With r²SCAN+U, we obtain for ZnCoAl4O8 in F-43m a mean on site force constant (Zn) of 200 N/m, a mean on site force constant (Co) of 234 N/m, a mean on site force constant (Al) of 331 N/m and a mean on site force constant (O) of 279 N/m.
Calculations on RbBi2Br7 in P-1 with r²SCAN+rVV10 yield a mean on site force constant (Rb) of 10 N/m, a mean on site force constant (Bi) of 122 N/m and a mean on site force constant (Br) of 50 N/m.
Calculations on LiTaF6 in R-3 with DFT-r2SCAN yield a mean on site force constant (Li) of 47 N/m, a mean on site force constant (Ta) of 740 N/m and a mean on site force constant (F) of 159 N/m.
With DFT-r2SCAN, we obtain for LiNb2O5 in Cmcm a mean on site force constant (Li) of 43 N/m, a mean on site force constant (Nb) of 460 N/m and a mean on site force constant (O) of 203 N/m.
With DFT-r2SCAN, we obtain for BaMg5As4 in P-3m1 a mean on site force constant (Ba) of 70 N/m, a mean on site force constant (Mg) of 75 N/m and a mean on site force constant (As) of 105 N/m.
With r²SCAN+U, we obtain for MgMnO2 in R-3m a mean on site force constant (Mg) of 166 N/m, a mean on site force constant (Mn) of 142 N/m and a mean on site force constant (O) of 158 N/m.
Calculations on Nb4Co4Si7 in I4/mmm with DFT-r2SCAN yield a mean on site force constant (Nb) of 214 N/m, a mean on site force constant (Co) of 224 N/m and a mean on site force constant (Si) of 197 N/m.
Calculations on half-Heusler TiNiSn in F-43m with DFT-r2SCAN yield a mean on site force constant (Ti) of 151 N/m, a mean on site force constant (Ni) of 167 N/m and a mean on site force constant (Sn) of 187 N/m.
With DFT-r2SCAN, we obtain for BaAu2F8 in I-4 a mean on site force constant (Ba) of 86 N/m, a mean on site force constant (Au) of 588 N/m and a mean on site force constant (F) of 146 N/m.
Calculations on MgZr3N in Pm-3m with DFT-r2SCAN yield a mean on site force constant (Mg) of 92 N/m, a mean on site force constant (Zr) of 158 N/m and a mean on site force constant (N) of 190 N/m.
With DFT-r2SCAN, we obtain for Cs2IrTe3O12 in C2/m a mean on site force constant (Cs) of 37 N/m, a mean on site force constant (Ir) of 598 N/m, a mean on site force constant (Te) of 628 N/m and a mean on site force constant (O) of 218 N/m.
Calculations on YAgS2 in P3m1 with DFT-r2SCAN yield a mean on site force constant (Ag) of 38 N/m, a mean on site force constant (Y) of 126 N/m and a mean on site force constant (S) of 110 N/m.
With DFT-r2SCAN, we obtain for Ba4GaSbO8 in Cmmm a mean on site force constant (Ba) of 116 N/m, a mean on site force constant (Ga) of 211 N/m, a mean on site force constant (Sb) of 568 N/m and a mean on site force constant (O) of 148 N/m.
With DFT-r2SCAN, we obtain for Ca2YW2O8(AsO4) in I41/a a mean on site force constant (Ca) of 112 N/m, a mean on site force constant (Y) of 225 N/m, a mean on site force constant (W) of 958 N/m, a mean on site force constant (As) of 733 N/m and a mean on site force constant (O) of 268 N/m.
With DFT-r2SCAN, we obtain for BaIrTeO6 in P312 a mean on site force constant (Ba) of 82 N/m, a mean on site force constant (Ir) of 634 N/m, a mean on site force constant (Te) of 635 N/m and a mean on site force constant (O) of 219 N/m.
Calculations on ScZn2 in P63/mmc with DFT-r2SCAN yield a mean on site force constant (Sc) of 78 N/m and a mean on site force constant (Zn) of 87 N/m.
Calculations on BaSrAgSb in F-43m with r²SCAN+rVV10 yield a mean on site force constant (Ba) of 59 N/m, a mean on site force constant (Sr) of 44 N/m, a mean on site force constant (Ag) of 18 N/m and a mean on site force constant (Sb) of 60 N/m.
With DFT-r2SCAN, we obtain for HfTa(PO4)3 in R3c a mean on site force constant (Hf) of 447 N/m, a mean on site force constant (Ta) of 582 N/m, a mean on site force constant (P) of 1025 N/m and a mean on site force constant (O) of 371 N/m.
With DFT-r2SCAN, we obtain for ScHf5N6 in C2/m a mean on site force constant (Sc) of 195 N/m, a mean on site force constant (Hf) of 231 N/m and a mean on site force constant (N) of 206 N/m.
With r²SCAN+rVV10, we obtain for Ca4MgTe5 in R-3m a mean on site force constant (Ca) of 67 N/m, a mean on site force constant (Mg) of 39 N/m and a mean on site force constant (Te) of 73 N/m.
Calculations on CuInSiS4 in I-4 with DFT-r2SCAN yield a mean on site force constant (Cu) of 61 N/m, a mean on site force constant (In) of 154 N/m, a mean on site force constant (Si) of 299 N/m and a mean on site force constant (S) of 162 N/m.
Calculations on V2Cu3Sb4 in P63/mmc with DFT-r2SCAN yield a mean on site force constant (V) of 201 N/m, a mean on site force constant (Cu) of 47 N/m and a mean on site force constant (Sb) of 129 N/m.
Calculations on Mg6CoO8 in Fm-3m with r²SCAN+U yield a mean on site force constant (Mg) of 189 N/m, a mean on site force constant (Co) of 556 N/m and a mean on site force constant (O) of 217 N/m.
Calculations on LaY2TaO7 in Cmcm with DFT-r2SCAN yield a mean on site force constant (La) of 193 N/m, a mean on site force constant (Y) of 221 N/m, a mean on site force constant (Ta) of 459 N/m and a mean on site force constant (O) of 186 N/m.